[r2SCAN+rVV10] α-cristobalite SiO2(101) with 4.9 single silanols per nm², band of the Si-O stretch of OH bonded to Si (mixed with the motion of the slab's own bonds; the higher in wavenumber of 2 such; 2 modes per cell) at the reacting site before the step O-HfCl3* + MeNH2 → O-HfCl2(NHMe)* + HCl (earlier: HfCl4 binds at O-H and loses Cl as HCl), 1.6 nm² cell (remark: such values missed their lab check in r2SCAN+rVV10): min. harmonic freq. in the band = 967 cm^-1, harmonic wave number of the uppermost mode in the band = 988 cm^-1, harmonic frequency ω seen with the IR field perpendicular to the surface plane = 973 cm^-1, IR frequency in the harmonic approximation, with the E-field along the surface = 984 cm^-1